Relaxed structures from a DFT study of an adlayer of atomic P on Al/Cu-terminated η2-CuAl(001) (axes b < c < a)

They can include metastable forms and reference structures, such as a clean host or a free molecule. Learned potentials proposed many of the starting structures, and made any amorphous part.

A slab (Al60Cu55P8), relaxed in rev-vdW-DF2 with the first 80 atoms held:
123
Lattice="11.861 0 0 -5.7262 10.3872 0 0 0 27.5" pbc="T T F"
Al 3.222 1.439 6
Cu 5.719 1.651 6.026
Al -0.295 3.516 6
Cu 2.202 3.728 6.026
Al 8.048 5.594 6
Cu -1.315 5.806 6.026
Al 4.531 7.671 6
Cu 7.028 7.883 6.026
Al 1.013 9.749 6
Cu 3.511 9.961 6.026
Al 8.217 1.863 6.053
Al 4.699 3.94 6.053
Al 1.182 6.018 6.053
Al -2.335 8.095 6.053
Al 6.008 10.173 6.053
Cu 1.074 1.818 7.314
Cu 9.417 3.895 7.314
Cu 5.9 5.973 7.314
Cu 2.382 8.05 7.314
Cu -1.135 10.128 7.314
Cu 10.333 1.429 7.399
Cu 6.815 3.507 7.399
Cu 3.298 5.584 7.399
Cu -0.219 7.662 7.399
Cu -3.737 9.739 7.399
Al 5.745 1.694 8.638
Al 2.228 3.772 8.638
Al -1.29 5.849 8.638
Al 7.054 7.926 8.638
Al 3.536 10.004 8.638
Al 2.954 0.985 8.86
Al -0.563 3.063 8.86
Al 7.78 5.14 8.86
Al 4.263 7.217 8.86
Al 0.745 9.295 8.86
Al 0.163 0.276 9.083
Al 8.507 2.353 9.083
Al 4.989 4.431 9.083
Al 1.472 6.508 9.083
Al -2.046 8.586 9.083
Cu 7.436 0.541 10.321
Cu 3.919 2.618 10.321
Cu 0.401 4.696 10.321
Cu -3.116 6.773 10.321
Cu 5.227 8.851 10.321
Cu 4.834 0.152 10.406
Cu 1.317 2.229 10.406
Cu -2.201 4.307 10.406
Cu 6.143 6.384 10.406
Cu 2.625 8.462 10.406
Al 9.552 0.107 11.668
Cu 0.189 0.319 11.694
Al 2.686 0.531 11.72
Al 6.035 2.185 11.668
Cu 8.532 2.397 11.694
Al -0.832 2.608 11.72
Al 2.517 4.262 11.668
Cu 5.015 4.474 11.694
Al 7.512 4.686 11.72
Al -1 6.34 11.668
Cu 1.497 6.551 11.694
Al 3.995 6.763 11.72
Al -4.518 8.417 11.668
Cu -2.02 8.629 11.694
Al 0.477 8.841 11.72
Cu 7.404 0.486 12.982
Cu 3.886 2.564 12.982
Cu 0.369 4.641 12.982
Cu -3.148 6.718 12.982
Cu 5.195 8.796 12.982
Cu 4.802 0.097 13.067
Cu 1.284 2.175 13.067
Cu -2.233 4.252 13.067
Cu 6.111 6.33 13.067
Cu 2.593 8.407 13.067
Al 0.214 0.362 14.305
Al 8.557 2.44 14.305
Al 5.04 4.517 14.305
Al 1.523 6.595 14.305
Al -1.995 8.672 14.305
Al 5.779 1.743 14.495
Al 2.278 3.855 14.469
Al -1.266 5.916 14.49
Al 7.027 7.896 14.561
Al 3.531 9.955 14.578
Al 2.959 1.016 14.69
Al -0.55 3.076 14.659
Al 7.812 5.142 14.77
Al 0.706 9.314 14.77
Al 4.277 7.235 14.891
Cu 10.187 1.318 15.906
Cu -3.764 9.574 15.891
Cu 7.633 0.889 15.959
Cu 4.096 2.903 15.958
Cu 0.556 4.977 15.953
Cu -2.908 7.149 15.968
Cu 5.492 9.226 16.006
Cu 6.629 3.39 16.063
Cu -0.183 7.407 16.097
Cu 3.195 5.388 16.151
Cu 2.994 1.025 17.227
Cu -0.595 3.151 17.187
Al 1.874 3.22 17.206
Al 0.446 0.852 17.341
Al 5.514 1.132 17.321
Al -1.712 5.346 17.268
Cu 7.636 5.463 17.296
Cu 1.157 9.29 17.261
Al 8.738 3.021 17.489
Al 3.645 10.023 17.537
Cu 4.476 7.518 17.577
Al 7.152 8.028 17.564
Al -1.63 8.787 17.575
Al 5.161 4.737 17.845
Al 1.735 6.72 17.873
P 6.575 2.879 18.534
P 10.332 1.545 18.62
P 2.905 4.761 18.604
P -0.552 6.88 18.59
P -3.838 9.966 18.854
P 6.215 6.495 18.961
P 2.68 8.542 18.959
P 4.043 0.148 19.17

A slab (Al60Cu55P9), relaxed in rev-vdW-DF2 with the first 80 atoms held:
124
Lattice="11.861 0 0 -5.7262 10.3872 0 0 0 27.5" pbc="T T F"
Al 3.222 1.439 6
Cu 5.719 1.651 6.026
Al -0.295 3.516 6
Cu 2.202 3.728 6.026
Al 8.048 5.594 6
Cu -1.315 5.806 6.026
Al 4.531 7.671 6
Cu 7.028 7.883 6.026
Al 1.013 9.749 6
Cu 3.511 9.961 6.026
Al 8.217 1.863 6.053
Al 4.699 3.94 6.053
Al 1.182 6.018 6.053
Al -2.335 8.095 6.053
Al 6.008 10.173 6.053
Cu 1.074 1.818 7.314
Cu 9.417 3.895 7.314
Cu 5.9 5.973 7.314
Cu 2.382 8.05 7.314
Cu -1.135 10.128 7.314
Cu 10.333 1.429 7.399
Cu 6.815 3.507 7.399
Cu 3.298 5.584 7.399
Cu -0.219 7.662 7.399
Cu -3.737 9.739 7.399
Al 5.745 1.694 8.638
Al 2.228 3.772 8.638
Al -1.29 5.849 8.638
Al 7.054 7.926 8.638
Al 3.536 10.004 8.638
Al 2.954 0.985 8.86
Al -0.563 3.063 8.86
Al 7.78 5.14 8.86
Al 4.263 7.217 8.86
Al 0.745 9.295 8.86
Al 0.163 0.276 9.083
Al 8.507 2.353 9.083
Al 4.989 4.431 9.083
Al 1.472 6.508 9.083
Al -2.046 8.586 9.083
Cu 7.436 0.541 10.321
Cu 3.919 2.618 10.321
Cu 0.401 4.696 10.321
Cu -3.116 6.773 10.321
Cu 5.227 8.851 10.321
Cu 4.834 0.152 10.406
Cu 1.317 2.229 10.406
Cu -2.201 4.307 10.406
Cu 6.143 6.384 10.406
Cu 2.625 8.462 10.406
Al 9.552 0.107 11.668
Cu 0.189 0.319 11.694
Al 2.686 0.531 11.72
Al 6.035 2.185 11.668
Cu 8.532 2.397 11.694
Al -0.832 2.608 11.72
Al 2.517 4.262 11.668
Cu 5.015 4.474 11.694
Al 7.512 4.686 11.72
Al -1 6.34 11.668
Cu 1.497 6.551 11.694
Al 3.995 6.763 11.72
Al -4.518 8.417 11.668
Cu -2.02 8.629 11.694
Al 0.477 8.841 11.72
Cu 7.404 0.486 12.982
Cu 3.886 2.564 12.982
Cu 0.369 4.641 12.982
Cu -3.148 6.718 12.982
Cu 5.195 8.796 12.982
Cu 4.802 0.097 13.067
Cu 1.284 2.175 13.067
Cu -2.233 4.252 13.067
Cu 6.111 6.33 13.067
Cu 2.593 8.407 13.067
Al 0.214 0.362 14.305
Al 8.557 2.44 14.305
Al 5.04 4.517 14.305
Al 1.523 6.595 14.305
Al -1.995 8.672 14.305
Al -1.25 5.96 14.427
Al 2.283 3.821 14.49
Al 3.51 9.975 14.543
Al 5.723 1.724 14.606
Al 7.09 7.936 14.568
Al -0.554 3.087 14.7
Al 0.753 9.332 14.75
Al 2.959 1.051 14.796
Al 7.797 5.174 14.757
Al 4.267 7.205 14.777
Cu 10.279 1.257 15.885
Cu -0.33 7.558 15.911
Cu 5.389 9.172 15.91
Cu 7.646 0.86 15.958
Cu 0.528 5.006 15.999
Cu 3.164 5.422 16.017
Cu 4.113 2.909 16.119
Cu 6.747 3.421 16.08
Cu -2.944 7.079 16.083
Cu -3.714 9.586 16.053
Al -1.923 4.943 16.787
Al 1.828 3.211 17.16
Cu 0.897 9.307 17.324
Al 0.439 0.734 17.425
Cu 4.198 7.341 17.369
Al 8.836 2.523 17.543
Cu -0.564 3.055 17.463
Al 1.522 6.742 17.495
Al 6.826 7.894 17.459
Al 3.501 9.893 17.493
Cu 3.273 0.947 17.645
Al 5.798 1.579 17.601
Al 5.039 4.714 17.715
Cu 7.685 5.45 17.808
Al -1.698 8.581 17.831
P -0.144 5.198 18.586
P -3.849 9.651 18.624
P 3.545 3.11 18.682
P 7.014 3.323 18.71
P 10.379 1.187 18.815
P -2.104 6.366 18.791
P 2.507 8.316 18.887
P 5.777 6.536 18.991
P -0.517 10.236 18.999

A slab (Al60Cu55P9), relaxed in rev-vdW-DF2 with the first 80 atoms held:
124
Lattice="11.861 0 0 -5.7262 10.3872 0 0 0 27.5" pbc="T T F"
Al 3.222 1.439 6
Cu 5.719 1.651 6.026
Al -0.295 3.516 6
Cu 2.202 3.728 6.026
Al 8.048 5.594 6
Cu -1.315 5.806 6.026
Al 4.531 7.671 6
Cu 7.028 7.883 6.026
Al 1.013 9.749 6
Cu 3.511 9.961 6.026
Al 8.217 1.863 6.053
Al 4.699 3.94 6.053
Al 1.182 6.018 6.053
Al -2.335 8.095 6.053
Al 6.008 10.173 6.053
Cu 1.074 1.818 7.314
Cu 9.417 3.895 7.314
Cu 5.9 5.973 7.314
Cu 2.382 8.05 7.314
Cu -1.135 10.128 7.314
Cu 10.333 1.429 7.399
Cu 6.815 3.507 7.399
Cu 3.298 5.584 7.399
Cu -0.219 7.662 7.399
Cu -3.737 9.739 7.399
Al 5.745 1.694 8.638
Al 2.228 3.772 8.638
Al -1.29 5.849 8.638
Al 7.054 7.926 8.638
Al 3.536 10.004 8.638
Al 2.954 0.985 8.86
Al -0.563 3.063 8.86
Al 7.78 5.14 8.86
Al 4.263 7.217 8.86
Al 0.745 9.295 8.86
Al 0.163 0.276 9.083
Al 8.507 2.353 9.083
Al 4.989 4.431 9.083
Al 1.472 6.508 9.083
Al -2.046 8.586 9.083
Cu 7.436 0.541 10.321
Cu 3.919 2.618 10.321
Cu 0.401 4.696 10.321
Cu -3.116 6.773 10.321
Cu 5.227 8.851 10.321
Cu 4.834 0.152 10.406
Cu 1.317 2.229 10.406
Cu -2.201 4.307 10.406
Cu 6.143 6.384 10.406
Cu 2.625 8.462 10.406
Al 9.552 0.107 11.668
Cu 0.189 0.319 11.694
Al 2.686 0.531 11.72
Al 6.035 2.185 11.668
Cu 8.532 2.397 11.694
Al -0.832 2.608 11.72
Al 2.517 4.262 11.668
Cu 5.015 4.474 11.694
Al 7.512 4.686 11.72
Al -1 6.34 11.668
Cu 1.497 6.551 11.694
Al 3.995 6.763 11.72
Al -4.518 8.417 11.668
Cu -2.02 8.629 11.694
Al 0.477 8.841 11.72
Cu 7.404 0.486 12.982
Cu 3.886 2.564 12.982
Cu 0.369 4.641 12.982
Cu -3.148 6.718 12.982
Cu 5.195 8.796 12.982
Cu 4.802 0.097 13.067
Cu 1.284 2.175 13.067
Cu -2.233 4.252 13.067
Cu 6.111 6.33 13.067
Cu 2.593 8.407 13.067
Al 0.214 0.362 14.305
Al 8.557 2.44 14.305
Al 5.04 4.517 14.305
Al 1.523 6.595 14.305
Al -1.995 8.672 14.305
Al -1.236 5.963 14.428
Al 2.287 3.844 14.495
Al 3.528 9.996 14.535
Al 5.728 1.704 14.619
Al 7.069 7.906 14.579
Al 2.948 1.045 14.726
Al -0.546 3.101 14.728
Al 4.232 7.204 14.729
Al 0.739 9.295 14.672
Al 7.802 5.165 14.798
Cu 10.307 1.239 15.916
Cu -0.342 7.54 15.937
Cu 5.392 9.165 15.949
Cu 7.647 0.888 15.97
Cu 0.576 5.036 16.042
Cu -3.767 9.579 15.968
Cu 4.152 2.94 16.067
Cu 6.753 3.375 16.114
Cu 3.145 5.44 16.078
Cu -2.924 7.104 16.076
Al -1.842 5.041 16.853
Cu 0.823 9.377 17.107
Al 1.942 3.285 17.231
Cu 4.398 7.246 17.236
Cu 3.143 1.002 17.283
Al 0.559 0.79 17.362
Al 8.94 2.591 17.465
Cu -0.475 3.106 17.454
Al 6.92 7.93 17.522
Al 3.458 9.811 17.496
Al 1.579 6.82 17.573
Al 5.089 4.658 17.733
Cu 7.705 5.467 17.77
Al 5.773 1.434 17.893
Al -1.5 8.506 18.033
P -3.613 9.677 18.546
P -0.075 5.226 18.641
P 10.458 1.141 18.683
P 3.774 2.856 18.687
P 7.105 3.273 18.659
P -2.06 6.317 18.941
P 5.79 6.525 18.988
P 2.054 8.655 19.084
P 0.099 9.813 19.318

A slab (Al60Cu55P9), relaxed in rev-vdW-DF2 with the first 80 atoms held:
124
Lattice="11.861 0 0 -5.7262 10.3872 0 0 0 27.5" pbc="T T F"
Al 3.222 1.439 6
Cu 5.719 1.651 6.026
Al -0.295 3.516 6
Cu 2.202 3.728 6.026
Al 8.048 5.594 6
Cu -1.315 5.806 6.026
Al 4.531 7.671 6
Cu 7.028 7.883 6.026
Al 1.013 9.749 6
Cu 3.511 9.961 6.026
Al 8.217 1.863 6.053
Al 4.699 3.94 6.053
Al 1.182 6.018 6.053
Al -2.335 8.095 6.053
Al 6.008 10.173 6.053
Cu 1.074 1.818 7.314
Cu 9.417 3.895 7.314
Cu 5.9 5.973 7.314
Cu 2.382 8.05 7.314
Cu -1.135 10.128 7.314
Cu 10.333 1.429 7.399
Cu 6.815 3.507 7.399
Cu 3.298 5.584 7.399
Cu -0.219 7.662 7.399
Cu -3.737 9.739 7.399
Al 5.745 1.694 8.638
Al 2.228 3.772 8.638
Al -1.29 5.849 8.638
Al 7.054 7.926 8.638
Al 3.536 10.004 8.638
Al 2.954 0.985 8.86
Al -0.563 3.063 8.86
Al 7.78 5.14 8.86
Al 4.263 7.217 8.86
Al 0.745 9.295 8.86
Al 0.163 0.276 9.083
Al 8.507 2.353 9.083
Al 4.989 4.431 9.083
Al 1.472 6.508 9.083
Al -2.046 8.586 9.083
Cu 7.436 0.541 10.321
Cu 3.919 2.618 10.321
Cu 0.401 4.696 10.321
Cu -3.116 6.773 10.321
Cu 5.227 8.851 10.321
Cu 4.834 0.152 10.406
Cu 1.317 2.229 10.406
Cu -2.201 4.307 10.406
Cu 6.143 6.384 10.406
Cu 2.625 8.462 10.406
Al 9.552 0.107 11.668
Cu 0.189 0.319 11.694
Al 2.686 0.531 11.72
Al 6.035 2.185 11.668
Cu 8.532 2.397 11.694
Al -0.832 2.608 11.72
Al 2.517 4.262 11.668
Cu 5.015 4.474 11.694
Al 7.512 4.686 11.72
Al -1 6.34 11.668
Cu 1.497 6.551 11.694
Al 3.995 6.763 11.72
Al -4.518 8.417 11.668
Cu -2.02 8.629 11.694
Al 0.477 8.841 11.72
Cu 7.404 0.486 12.982
Cu 3.886 2.564 12.982
Cu 0.369 4.641 12.982
Cu -3.148 6.718 12.982
Cu 5.195 8.796 12.982
Cu 4.802 0.097 13.067
Cu 1.284 2.175 13.067
Cu -2.233 4.252 13.067
Cu 6.111 6.33 13.067
Cu 2.593 8.407 13.067
Al 0.214 0.362 14.305
Al 8.557 2.44 14.305
Al 5.04 4.517 14.305
Al 1.523 6.595 14.305
Al -1.995 8.672 14.305
Al 2.258 3.817 14.516
Al -1.281 5.89 14.542
Al 5.676 1.711 14.571
Al 7.052 7.936 14.591
Al 3.579 9.99 14.557
Al -0.528 3.085 14.711
Al 7.796 5.201 14.721
Al 0.758 9.292 14.734
Al 2.953 1.048 14.77
Al 4.288 7.253 14.801
Cu 7.59 0.885 15.89
Cu 6.705 3.398 15.923
Cu 10.295 1.284 15.966
Cu 0.613 4.969 16
Cu 3.221 5.455 16.014
Cu -0.29 7.504 15.981
Cu -3.808 9.615 15.95
Cu 4.109 3.02 16.102
Cu -2.964 7.116 16.092
Cu 5.426 9.154 16.125
Al 8.807 2.914 17.328
Cu -0.474 3.095 17.326
Cu 7.898 5.185 17.252
Cu 0.612 9.503 17.289
Cu 3.122 1.015 17.353
Al -1.425 5.384 17.43
Al 3.294 10.022 17.443
Al 0.609 0.782 17.52
Al 5.764 1.637 17.507
Al 2.095 3.292 17.458
Al 5.134 4.944 17.527
Al 1.557 6.746 17.509
Cu 4.128 7.368 17.503
Al -1.91 8.869 17.498
P 6.047 9.033 18.384
P 10.174 1.437 18.586
P 6.801 3.53 18.622
P 0.667 4.782 18.699
Al 6.973 6.951 18.705
P -2.573 6.914 18.805
P 4.731 0.105 18.899
P 2.295 8.487 18.946
P 5.012 6.129 19.709
P 4.412 8.259 19.87

A slab (Al60Cu55P9), relaxed in rev-vdW-DF2 with the first 80 atoms held:
124
Lattice="11.861 0 0 -5.7262 10.3872 0 0 0 27.5" pbc="T T F"
Al 3.222 1.439 6
Cu 5.719 1.651 6.026
Al -0.295 3.516 6
Cu 2.202 3.728 6.026
Al 8.048 5.594 6
Cu -1.315 5.806 6.026
Al 4.531 7.671 6
Cu 7.028 7.883 6.026
Al 1.013 9.749 6
Cu 3.511 9.961 6.026
Al 8.217 1.863 6.053
Al 4.699 3.94 6.053
Al 1.182 6.018 6.053
Al -2.335 8.095 6.053
Al 6.008 10.173 6.053
Cu 1.074 1.818 7.314
Cu 9.417 3.895 7.314
Cu 5.9 5.973 7.314
Cu 2.382 8.05 7.314
Cu -1.135 10.128 7.314
Cu 10.333 1.429 7.399
Cu 6.815 3.507 7.399
Cu 3.298 5.584 7.399
Cu -0.219 7.662 7.399
Cu -3.737 9.739 7.399
Al 5.745 1.694 8.638
Al 2.228 3.772 8.638
Al -1.29 5.849 8.638
Al 7.054 7.926 8.638
Al 3.536 10.004 8.638
Al 2.954 0.985 8.86
Al -0.563 3.063 8.86
Al 7.78 5.14 8.86
Al 4.263 7.217 8.86
Al 0.745 9.295 8.86
Al 0.163 0.276 9.083
Al 8.507 2.353 9.083
Al 4.989 4.431 9.083
Al 1.472 6.508 9.083
Al -2.046 8.586 9.083
Cu 7.436 0.541 10.321
Cu 3.919 2.618 10.321
Cu 0.401 4.696 10.321
Cu -3.116 6.773 10.321
Cu 5.227 8.851 10.321
Cu 4.834 0.152 10.406
Cu 1.317 2.229 10.406
Cu -2.201 4.307 10.406
Cu 6.143 6.384 10.406
Cu 2.625 8.462 10.406
Al 9.552 0.107 11.668
Cu 0.189 0.319 11.694
Al 2.686 0.531 11.72
Al 6.035 2.185 11.668
Cu 8.532 2.397 11.694
Al -0.832 2.608 11.72
Al 2.517 4.262 11.668
Cu 5.015 4.474 11.694
Al 7.512 4.686 11.72
Al -1 6.34 11.668
Cu 1.497 6.551 11.694
Al 3.995 6.763 11.72
Al -4.518 8.417 11.668
Cu -2.02 8.629 11.694
Al 0.477 8.841 11.72
Cu 7.404 0.486 12.982
Cu 3.886 2.564 12.982
Cu 0.369 4.641 12.982
Cu -3.148 6.718 12.982
Cu 5.195 8.796 12.982
Cu 4.802 0.097 13.067
Cu 1.284 2.175 13.067
Cu -2.233 4.252 13.067
Cu 6.111 6.33 13.067
Cu 2.593 8.407 13.067
Al 0.214 0.362 14.305
Al 8.557 2.44 14.305
Al 5.04 4.517 14.305
Al 1.523 6.595 14.305
Al -1.995 8.672 14.305
Al 5.751 1.704 14.528
Al 2.187 3.752 14.542
Al -1.267 5.891 14.473
Al 7.105 8 14.473
Al 3.58 10.082 14.489
Al 7.791 5.192 14.748
Al 4.26 7.237 14.678
Al 0.784 9.308 14.709
Al 2.958 0.968 14.845
Al -0.579 3.084 14.856
Cu 7.639 0.876 15.936
Cu 4.1 2.962 15.908
Cu 3.179 5.423 15.909
Cu -0.334 7.545 15.924
Cu 6.835 3.33 15.971
Cu 0.595 5.072 15.952
Cu -2.91 7.081 16.006
Cu 5.365 9.138 15.973
Cu -3.884 9.55 16.126
Cu 10.296 1.235 16.165
Cu 4.202 7.267 17.201
Al 6.687 7.286 17.176
Al 3.052 9.438 17.236
Cu 0.562 9.548 17.211
Al 5.314 4.964 17.347
Al 5.628 1.619 17.369
Cu 8.014 5.136 17.383
Al -1.3 5.767 17.409
Cu 3.094 1.179 17.491
Cu -0.307 3.311 17.488
Al 2.241 3.726 17.488
Al 1.575 7.145 17.621
Al 0.388 0.447 17.847
Al 8.903 2.494 17.854
Al -1.814 8.598 17.875
P -4.115 8.844 18.525
P 9.959 0.497 18.628
P 6.72 3.394 18.551
P 3.283 5.606 18.571
P 4.842 0.097 18.879
P 1.423 2.18 18.948
P -2.297 4.387 19.154
P -0.24 7.13 19.301
P -0.167 4.944 19.502

A slab (Al60Cu55P10), relaxed in rev-vdW-DF2 with the first 80 atoms held:
125
Lattice="11.861 0 0 -5.7262 10.3872 0 0 0 27.5" pbc="T T F"
Al 3.222 1.439 6
Cu 5.719 1.651 6.026
Al -0.295 3.516 6
Cu 2.202 3.728 6.026
Al 8.048 5.594 6
Cu -1.315 5.806 6.026
Al 4.531 7.671 6
Cu 7.028 7.883 6.026
Al 1.013 9.749 6
Cu 3.511 9.961 6.026
Al 8.217 1.863 6.053
Al 4.699 3.94 6.053
Al 1.182 6.018 6.053
Al -2.335 8.095 6.053
Al 6.008 10.173 6.053
Cu 1.074 1.818 7.314
Cu 9.417 3.895 7.314
Cu 5.9 5.973 7.314
Cu 2.382 8.05 7.314
Cu -1.135 10.128 7.314
Cu 10.333 1.429 7.399
Cu 6.815 3.507 7.399
Cu 3.298 5.584 7.399
Cu -0.219 7.662 7.399
Cu -3.737 9.739 7.399
Al 5.745 1.694 8.638
Al 2.228 3.772 8.638
Al -1.29 5.849 8.638
Al 7.054 7.926 8.638
Al 3.536 10.004 8.638
Al 2.954 0.985 8.86
Al -0.563 3.063 8.86
Al 7.78 5.14 8.86
Al 4.263 7.217 8.86
Al 0.745 9.295 8.86
Al 0.163 0.276 9.083
Al 8.507 2.353 9.083
Al 4.989 4.431 9.083
Al 1.472 6.508 9.083
Al -2.046 8.586 9.083
Cu 7.436 0.541 10.321
Cu 3.919 2.618 10.321
Cu 0.401 4.696 10.321
Cu -3.116 6.773 10.321
Cu 5.227 8.851 10.321
Cu 4.834 0.152 10.406
Cu 1.317 2.229 10.406
Cu -2.201 4.307 10.406
Cu 6.143 6.384 10.406
Cu 2.625 8.462 10.406
Al 9.552 0.107 11.668
Cu 0.189 0.319 11.694
Al 2.686 0.531 11.72
Al 6.035 2.185 11.668
Cu 8.532 2.397 11.694
Al -0.832 2.608 11.72
Al 2.517 4.262 11.668
Cu 5.015 4.474 11.694
Al 7.512 4.686 11.72
Al -1 6.34 11.668
Cu 1.497 6.551 11.694
Al 3.995 6.763 11.72
Al -4.518 8.417 11.668
Cu -2.02 8.629 11.694
Al 0.477 8.841 11.72
Cu 7.404 0.486 12.982
Cu 3.886 2.564 12.982
Cu 0.369 4.641 12.982
Cu -3.148 6.718 12.982
Cu 5.195 8.796 12.982
Cu 4.802 0.097 13.067
Cu 1.284 2.175 13.067
Cu -2.233 4.252 13.067
Cu 6.111 6.33 13.067
Cu 2.593 8.407 13.067
Al 0.214 0.362 14.305
Al 8.557 2.44 14.305
Al 5.04 4.517 14.305
Al 1.523 6.595 14.305
Al -1.995 8.672 14.305
Al 2.286 3.865 14.429
Al 5.748 1.72 14.513
Al -1.266 5.924 14.489
Al 7.097 7.944 14.535
Al 3.538 9.994 14.519
Al -0.541 3.096 14.71
Al 2.95 1.045 14.801
Al 7.825 5.17 14.778
Al 4.266 7.207 14.79
Al 0.739 9.286 14.796
Cu 7.643 0.845 15.9
Cu 10.256 1.295 15.927
Cu 5.405 9.168 15.911
Cu 4.124 2.919 15.99
Cu 6.707 3.369 15.979
Cu 0.551 5.022 15.98
Cu 3.168 5.403 16.032
Cu -0.353 7.493 16.036
Cu -3.767 9.592 16.026
Cu -2.921 7.102 16.081
Al 1.952 3.255 17.1
Al 0.498 0.735 17.411
Al 5.765 1.463 17.366
Al 8.873 2.967 17.358
Cu -0.479 3.139 17.352
Al -1.586 5.44 17.414
Cu 7.573 5.355 17.391
Cu 4.244 7.339 17.416
Al 6.841 7.827 17.41
Cu 0.888 9.337 17.412
Al 3.494 9.93 17.404
Al 1.621 6.792 17.528
Cu 3.176 1.106 17.755
Al 4.577 4.657 17.985
Al -1.495 8.334 18.171
P 6.793 3.383 18.497
P -3.741 9.529 18.548
P 10.296 1.331 18.57
P 5.911 6.369 18.937
P 2.636 8.433 18.885
P 5.082 0.014 18.99
P 3.04 3.148 19.255
P 0.868 3.733 19.369
P 0.746 5.92 19.608
P -1.423 6.362 19.602

A slab (Al60Cu55P10), relaxed in rev-vdW-DF2 with the first 80 atoms held:
125
Lattice="11.861 0 0 -5.7262 10.3872 0 0 0 27.5" pbc="T T F"
Al 3.222 1.439 6
Cu 5.719 1.651 6.026
Al -0.295 3.516 6
Cu 2.202 3.728 6.026
Al 8.048 5.594 6
Cu -1.315 5.806 6.026
Al 4.531 7.671 6
Cu 7.028 7.883 6.026
Al 1.013 9.749 6
Cu 3.511 9.961 6.026
Al 8.217 1.863 6.053
Al 4.699 3.94 6.053
Al 1.182 6.018 6.053
Al -2.335 8.095 6.053
Al 6.008 10.173 6.053
Cu 1.074 1.818 7.314
Cu 9.417 3.895 7.314
Cu 5.9 5.973 7.314
Cu 2.382 8.05 7.314
Cu -1.135 10.128 7.314
Cu 10.333 1.429 7.399
Cu 6.815 3.507 7.399
Cu 3.298 5.584 7.399
Cu -0.219 7.662 7.399
Cu -3.737 9.739 7.399
Al 5.745 1.694 8.638
Al 2.228 3.772 8.638
Al -1.29 5.849 8.638
Al 7.054 7.926 8.638
Al 3.536 10.004 8.638
Al 2.954 0.985 8.86
Al -0.563 3.063 8.86
Al 7.78 5.14 8.86
Al 4.263 7.217 8.86
Al 0.745 9.295 8.86
Al 0.163 0.276 9.083
Al 8.507 2.353 9.083
Al 4.989 4.431 9.083
Al 1.472 6.508 9.083
Al -2.046 8.586 9.083
Cu 7.436 0.541 10.321
Cu 3.919 2.618 10.321
Cu 0.401 4.696 10.321
Cu -3.116 6.773 10.321
Cu 5.227 8.851 10.321
Cu 4.834 0.152 10.406
Cu 1.317 2.229 10.406
Cu -2.201 4.307 10.406
Cu 6.143 6.384 10.406
Cu 2.625 8.462 10.406
Al 9.552 0.107 11.668
Cu 0.189 0.319 11.694
Al 2.686 0.531 11.72
Al 6.035 2.185 11.668
Cu 8.532 2.397 11.694
Al -0.832 2.608 11.72
Al 2.517 4.262 11.668
Cu 5.015 4.474 11.694
Al 7.512 4.686 11.72
Al -1 6.34 11.668
Cu 1.497 6.551 11.694
Al 3.995 6.763 11.72
Al -4.518 8.417 11.668
Cu -2.02 8.629 11.694
Al 0.477 8.841 11.72
Cu 7.404 0.486 12.982
Cu 3.886 2.564 12.982
Cu 0.369 4.641 12.982
Cu -3.148 6.718 12.982
Cu 5.195 8.796 12.982
Cu 4.802 0.097 13.067
Cu 1.284 2.175 13.067
Cu -2.233 4.252 13.067
Cu 6.111 6.33 13.067
Cu 2.593 8.407 13.067
Al 0.214 0.362 14.305
Al 8.557 2.44 14.305
Al 5.04 4.517 14.305
Al 1.523 6.595 14.305
Al -1.995 8.672 14.305
Al 2.276 3.784 14.479
Al 7.063 7.989 14.545
Al 3.605 10.055 14.514
Al 5.75 1.705 14.591
Al -1.34 5.857 14.615
Al 2.95 0.989 14.728
Al -0.56 3.046 14.698
Al 7.769 5.198 14.708
Al 4.251 7.236 14.69
Al 0.775 9.3 14.692
Cu 0.627 5.089 15.897
Cu 7.68 0.816 15.977
Cu 4.127 2.919 16.043
Cu 6.793 3.404 15.985
Cu 3.276 5.336 15.962
Cu -2.981 7.134 16.044
Cu -0.303 7.556 15.986
Cu 10.22 1.312 16.091
Cu 5.397 9.261 16.108
Cu -3.938 9.655 16.086
Cu -0.461 3.318 17.098
Cu 4.325 7.244 17.096
Cu 0.582 9.626 17.247
Cu 3.038 0.984 17.285
Cu 7.848 5.288 17.259
Al 2.069 3.588 17.359
Al 5.931 1.694 17.543
Al 3.071 9.355 17.454
Al 0.495 0.87 17.618
Al 1.888 6.52 17.594
Al 6.703 7.786 17.617
Al -2.019 8.874 17.621
Al 5.042 4.652 17.745
Al -1.236 5.836 17.705
Al 9.224 2.602 18.101
P 10.179 0.494 18.51
P 0.069 7.748 18.461
P 7.134 3.5 18.553
P -3.205 7.025 18.675
P 3.873 2.514 18.793
P 4.676 0.313 19.021
P 0.745 2.897 19.172
P 5.225 6.576 19.217
P -1.148 4.027 19.293
P 3.245 7.496 19.252
